We ran r²SCAN with HSE06 band edges on In$_{2}$AsP(001) with a PtSi overlayer (remark: this method failed a lab check: a barrier's change between two contacts on one III–V crystal; this method failed a lab check: a barrier's change between two nitrides or other such compounds on Si or Ge) and found that its electron barrier is 0.0601 eV and its hole barrier is 0.691 eV.
When AlSb(001) with a Nb overlayer is calculated with r²SCAN with HSE06 band edges (remark: this method failed a lab check: a barrier's change between two contacts on one III–V crystal; this method failed a lab check: a barrier's change between two nitrides or other such compounds on Si or Ge), the electron barrier is 1.01 eV and the hole barrier is 0.561 eV.
We ran r²SCAN+rVV10 with HSE06 band edges on TiAl(101) on YF3(001) (β-YF3 structure) and found that its electron barrier is 3.34 eV.
When Y$_{2}$BiO$_{2}$(001) on a SrSnO$_{3}$(010) substrate is calculated with r²SCAN+rVV10 with HSE06 band edges (remark: this method failed a lab check: a barrier's change between two metals on one substrate), the electron barrier is -0.312 eV and the hole barrier is 3.89 eV.
When the Ru(0001)/SnO2-terminated BaSnO$_{3}$(001) interface is calculated with r²SCAN+rVV10 with HSE06 band edges, the electron barrier is -0.113 eV.
We ran r²SCAN+rVV10 with HSE06 band edges on MoSi$_{2}$(001) on an AlGaN$_{2}$(010) [wurtzite (10-10)] substrate (remark: this method failed a lab check: a barrier's change between two metals on one substrate) and found that its electron barrier is 1.56 eV and its hole barrier is 2.83 eV.
When single-layer WSi$_{2}$N$_{4}$ supported on TiS$_{2}$ is calculated with r²SCAN+rVV10 with HSE06 band edges (remark: this method failed a lab check: a barrier's change between two contacts, against spectra), the electron barrier is 2.35 eV and the hole barrier is 0.347 eV.
We ran r²SCAN with HSE06 band edges on ZnS(110) with a WSi$_{2}$ overlayer (remark: this method failed a lab check: a barrier's change between two contacts on one III–V crystal; this method failed a lab check: a barrier's change between two nitrides or other such compounds on Si or Ge) and found that its electron barrier is 1.47 eV and its hole barrier is 1.88 eV.
We ran r²SCAN with HSE06 band edges on ZnSe(001) with an Os overlayer (remark: this method failed a lab check: a barrier's change between two contacts on one III–V crystal; this method failed a lab check: a barrier's change between two nitrides or other such compounds on Si or Ge) and found that its electron barrier is 1.64 eV and its hole barrier is 0.646 eV.
When ScSb(100) on a BeSe(100) substrate is calculated with r²SCAN+rVV10 with HSE06 band edges (remark: this method failed a lab check: a barrier's change between two metals on one substrate), the electron barrier is 1.91 eV and the hole barrier is 1.43 eV.
When Mo$_{5}$Ge$_{3}$(101) on a ZnSnF$_{6}$(01-12) substrate is calculated with r²SCAN+rVV10 with HSE06 band edges (remark: this method failed a lab check: a barrier's change between two metals on one substrate), the electron barrier is 0.550 eV and the hole barrier is 5.78 eV.
When I4/m Ti5Se4(100) on Pmc21 AlGaN2(010) [wurtzite (10-10)] is calculated with r²SCAN+rVV10 with HSE06 band edges (remark: this method failed a lab check: a barrier's change between two metals on one substrate), the electron barrier is 2.13 eV and the hole barrier is 2.26 eV.
When HoHg(100) on a CaO(100) substrate is calculated with r²SCAN+rVV10 with HSE06 band edges (remark: this method failed a lab check: a barrier's change between two metals on one substrate; 4f levels left out), the electron barrier is 0.378 eV and the hole barrier is 4.93 eV.
When single-layer MoS$_{2}$ supported on VS$_{2}$ is calculated with r²SCAN+rVV10 with HSE06 band edges (remark: this method failed a lab check: a barrier's change between two contacts, against spectra), the electron barrier is 1.32 eV and the hole barrier is 0.759 eV.
We ran r²SCAN+rVV10 with HSE06 band edges on Cu(111) on HfO2(110) (polar orthorhombic hafnia structure) and found that its electron barrier is 2.81 eV.
We ran r²SCAN+rVV10 with HSE06 band edges on Fm-3m TaN(100) on P-3m1 Er2O2Se(01-11) (remark: this method failed a lab check: a barrier's change between two metals on one substrate; 4f levels left out) and found that its electron barrier is 0.828 eV and its hole barrier is 2.15 eV.
When I4/mmm In(110) on Fm-3m CaTe(100) is calculated with r²SCAN+rVV10 with HSE06 band edges (remark: this method failed a lab check: a barrier's change between two metals on one substrate), the electron barrier is 0.958 eV and the hole barrier is 1.07 eV.
We ran r²SCAN+rVV10 with HSE06 band edges on IrO$_{2}$(110) on a MgCl$_{2}$(0001) substrate (remark: this method failed a lab check: a barrier's change between two metals on one substrate) and found that its electron barrier is 3.89 eV and its hole barrier is 3.11 eV.
We ran r²SCAN+rVV10 with HSE06 band edges on HfRu(110) on a MgAl$_{2}$O$_{4}$(110) substrate (remark: this method failed a lab check: a barrier's change between two metals on one substrate) and found that its electron barrier is 2.58 eV and its hole barrier is 4.69 eV.
When Ag$_{2}$F(10-10) on a MoO$_{3}$(100) substrate is calculated with r²SCAN+rVV10 with HSE06 band edges (remark: this method failed a lab check: a barrier's change between two metals on one substrate), the electron barrier is 0.273 eV and the hole barrier is 2.93 eV.
We ran r²SCAN+rVV10 with HSE06 band edges on La$_{2}$BiO$_{2}$(103) on a GaAs(110) substrate (remark: this method failed a lab check: a barrier's change between two metals on one substrate) and found that its electron barrier is 0.786 eV and its hole barrier is 0.520 eV.
We ran r²SCAN+rVV10 with HSE06 band edges on Au(110) on an AlInAs$_{2}$(100) [zincblende (110)] substrate (remark: this method failed a lab check: a barrier's change between two metals on one substrate) and found that its electron barrier is 0.693 eV and its hole barrier is 0.705 eV.
We ran r²SCAN with hybrid band edges on amorphous Si0.6Zr0.4O1.22N0.52 on 4H-SiC (remark: a learned potential made the glass; this method failed a lab check: barrier for electrons) and found that its electron barrier is 0.852 eV.
When Ta$_{2}$C(01-11) on a MgGeAs$_{2}$(100) substrate is calculated with r²SCAN+rVV10 with HSE06 band edges (remark: this method failed a lab check: a barrier's change between two metals on one substrate), the electron barrier is 1.07 eV and the hole barrier is 0.448 eV.
When Ge(100) with a HfN overlayer is calculated with r²SCAN with HSE06 band edges (remark: this method failed a lab check: a barrier's change between two nitrides or other such compounds on Si or Ge), the electron barrier is 0.543 eV and the hole barrier is 0.110 eV.
When P4/mmm TiAl(001) on Fm-3m CdF2(111) is calculated with r²SCAN+rVV10 with HSE06 band edges (remark: this method failed a lab check: a barrier's change between two metals on one substrate), the electron barrier is 0.383 eV and the hole barrier is 4.84 eV.
When hexagonal C(0001) on a KH(100) substrate is calculated with r²SCAN+rVV10 with HSE06 band edges (remark: this method failed a lab check: a barrier's change between two metals on one substrate), the electron barrier is 3.97 eV and the hole barrier is 0.540 eV.
We ran r²SCAN+rVV10 with HSE06 band edges on Ni$_{3}$Se$_{2}$(10-11) on a rhombohedral CuAlO$_{2}$(01-12) substrate (remark: this method failed a lab check: a barrier's change between two metals on one substrate) and found that its electron barrier is 1.82 eV and its hole barrier is 1.67 eV.
We ran r²SCAN+rVV10 with HSE06 band edges on Pt(100) on a Ba$_{2}$ZnO$_{3}$(001) substrate (remark: this method failed a lab check: a barrier's change between two metals on one substrate) and found that its electron barrier is 2.48 eV and its hole barrier is 1.99 eV.
We ran r²SCAN with HSE06 band edges on Si(110) with a BaGe$_{6}$ overlayer and found that its electron barrier is 0.705 eV and its hole barrier is 0.414 eV.
We ran r²SCAN+rVV10 with HSE06 band edges on Pd$_{5}$B$_{2}$(100) on a BAs(110) substrate (remark: this method failed a lab check: a barrier's change between two metals on one substrate) and found that its electron barrier is 1.43 eV and its hole barrier is 0.329 eV.
When Pt(111) on a NaBr(100) substrate, lattice match 2 is calculated with r²SCAN+rVV10 with HSE06 band edges (remark: this method failed a lab check: a barrier's change between two metals on one substrate), the electron barrier is 2.58 eV and the hole barrier is 2.75 eV.